First-principles data

## hexagonal SnAu (space group P6/mmm), m/n superlattice, m = 4, n = 4
LDA results
electronic DOS in a window of about ±0.4 eV centered on the Fermi energy: 0.395 states/eV per atom

## tetragonal CaCoAuSiGe (space group P4̄m2), m/n superlattice, m = 4, n = 4
PBEsol results
electronic DOS in a window of about ±0.4 eV centered on the Fermi energy: 0.575 states/eV per atom
spin polarisation of the electronic states near the Fermi level: -16.18 %
largest local magnetic moment (spin contribution): 1.114 μ_B

## rhombohedral LiSmSe₂ (space group R3̄m)
PBEsol results
electronic DOS in a window of about ±0.4 eV centered on the Fermi energy: 1.925 states/eV per atom
spin polarisation of the electronic states near the Fermi level: 96.37 %
largest local magnetic moment (spin contribution): 5.204 μ_B

## tetragonal MnFe₃ (space group P4/mmm)
LDA results
electronic DOS in a window of about ±0.4 eV centered on the Fermi energy: 1.255 states/eV per atom
spin polarisation of the electronic states near the Fermi level: 35.46 %
largest local magnetic moment (spin contribution): 2.231 μ_B

## tetragonal Ti₄Fe₂IrRh (space group P4/mmm), m/n superlattice, m = 1, n = 1
LDA results
electronic DOS in a window of about ±0.4 eV centered on the Fermi energy: 0.893 states/eV per atom
spin polarisation of the electronic states near the Fermi level: 24.60 %
largest local magnetic moment (spin contribution): 0.912 μ_B

## orthorhombic Ti₂AgAu (space group Pmm2), m/n superlattice, m = 1, n = 1
HSE06 results
electronic DOS in a window of about ±0.4 eV centered on the Fermi energy: 0.548 states/eV per atom
spin polarisation of the electronic states near the Fermi level: -3.89 %
largest local magnetic moment (spin contribution): 1.213 μ_B

## tetragonal NbNi (space group P4/mmm)
WC results
electronic DOS in a window of about ±0.4 eV centered on the Fermi energy: 0.901 states/eV per atom

## tetragonal FeIr₂Co (space group P4/mmm)
PBEsol results
electronic DOS in a window of about ±0.4 eV centered on the Fermi energy: 1.273 states/eV per atom
spin polarisation of the electronic states near the Fermi level: 2.59 %
largest local magnetic moment (spin contribution): 2.087 μ_B
M_orb for the most magnetic atomic species: 0.086 μ_B
polycrystalline shear modulus in the Voigt-Reuss-Hill approximation: 179.2 GPa
E_Hill: 445.3 GPa

## MnP-type palladium monosilicide (space group Pnma)
AM05 results
electronic DOS in a window of about ±0.4 eV centered on the Fermi energy: 0.275 states/eV per atom

## Pd6CuAuIn2 (space group C2), 1 + 1 superlattice
HSE06 results
electronic DOS in a window of about ±0.4 eV centered on the Fermi energy: 0.278 states/eV per atom

## cubic LaCd₃ (space group Fm3̄m)
HISS results
electronic DOS in a window of about ±0.4 eV centered on the Fermi energy: 0.312 states/eV per atom

## cubic Sc₂IrNi (space group Fm3̄m)
HSE06 results
electronic DOS in a window of about ±0.4 eV centered on the Fermi energy: 0.429 states/eV per atom